DFT results

| crystal | space group | functional | result |
|---|---|---|---|
| BaNi(SeO3)2 | C2/c, #15 | r2SCAN+U | hole mass (along b) 2.1 m_e; hole mass (at 28° from [10−1]) 5.1 m_e; hole mass (at 10° from [101]) 13 m_e |
| SmAg(C2O4)(SO4)·2H2O | P21/c | r2SCAN+rVV10 | hole mass (at 12° from [101]) 1.6 m_e; hole mass (at 5° from [10−1]) 3.0 m_e; hole mass (along b) 32 m_e |
| C8H11Cl2NPtSe | P-1, #2 | r2SCAN+rVV10 | hole mass (at 6° from a) 48 m_e |
| barium zirconium borate (BaZr(BO3)2) | R-3c, #167 | DFT (r2SCAN) | hole mass (in the ab plane) 2.6 m_e; hole mass (along c) 5.9 m_e |
| Nd2MgRuO6 | P2_1/c, #14 | DFT (r2SCAN) | hole mass (along b) 2.5 m_e; hole mass (at 4° from c) 3.8 m_e; hole mass (at 4° from the normal to the bc plane) 34 m_e |
| Na2USb2S6 | C2/m, #12 | r2SCAN+rVV10 | hole mass (along b) 1.3 m_e; hole mass (at 2° from a) 3.6 m_e |
| dicesium disulfide (Cs2S2) | P4_12_12, #92 | r2SCAN+rVV10 | hole mass (in the ab plane) 3.1 m_e; hole mass (along c) 4.3 m_e |
| Cs2KAt3 | P-3m1 | r2SCAN+rVV10 | hole mass (in the ab plane) 2.7 m_e; hole mass (along c) 3.1 m_e |
| LiMnCl4 | P-1 | r2SCAN+U+rVV10 | hole mass (at 28° from [101]) 1.6 m_e; hole mass (at 19° from the normal to the ac plane) 6.7 m_e; hole mass (at 17° from [10−1]) 14 m_e |
| BaSr2Sc2O6 | I4/mmm, #139 | DFT (r2SCAN) | hole mass (in the ab plane) 1.0 m_e |
| potassium fluorotitanate (K2TiF6) | P6_3mc, #186 | DFT (r2SCAN) | hole mass (in the ab plane) 14 m_e; hole mass (along c) 12 m_e |
| C8H11ClCoN3O5P | C2/m | r2SCAN+rVV10 | hole mass (along b) 9.8 m_e; hole mass (along a) 33 m_e |
| K3Pr2PmO6 | C2/m, #12 | DFT (r2SCAN) | hole mass (at 2° from a) 2.5 m_e; hole mass (along b) 2.6 m_e; hole mass (at 2° from the normal to the ab plane) 9.0 m_e |
| Pr(HF)(BF4)2F | P2_1/m, #11 | DFT (r2SCAN) | hole mass (along b) 1.9 m_e |
| SrCO3 | P21/m | DFT (r2SCAN) | hole mass (along b) 1.5 m_e; hole mass (at 16° from the normal to the bc plane) 1.6 m_e; hole mass (at 16° from c) 9.7 m_e |
| K2Hg3Te2 | C2/m, #12 | r2SCAN+rVV10 | hole mass (at 15° from a) 0.51 m_e; hole mass (along b) 1.4 m_e; hole mass (at 15° from the normal to the ab plane) 2.9 m_e |
| Fe7O2F14 | P-1, #2 | r2SCAN+U | hole mass (at 7° from a) 37 m_e |
| Ca3GaAs3 | P63/m | r2SCAN+rVV10 | hole mass (in the ab plane) 1.2 m_e; hole mass (along c) 0.67 m_e |
| Ag3BS3 | C2/c | DFT (r2SCAN) | hole mass (along b) 0.83 m_e; hole mass (at 7° from the normal to the bc plane) 1.3 m_e; hole mass (at 7° from c) 7.0 m_e |
| strontium hexafluorogermanate (SrGeF6) | R-3, #148 | DFT (r2SCAN) | hole mass (in the ab plane) 19 m_e; hole mass (along c) 10 m_e |
| CsNb4Br11 | Pmma | r2SCAN+rVV10 | hole mass (along a) 1.2 m_e; hole mass (along c) 7.3 m_e; hole mass (along b) 19 m_e |
| Na2Mn2(C2O4)3·2H2O | P2_1/c, #14 | r2SCAN+U+rVV10 | hole mass (along b) 36 m_e |
| Cd2PdO4 | Pbam, #55 | DFT (r2SCAN) | hole mass (along a) 1.1 m_e; hole mass (along c) 1.4 m_e; hole mass (along b) 1.5 m_e |
| Li2BaGeSe3S | Cm | r2SCAN+rVV10 | hole mass (at 12° from [101]) 0.68 m_e; hole mass (along b) 0.71 m_e; hole mass (at 7° from [10−1]) 1.7 m_e |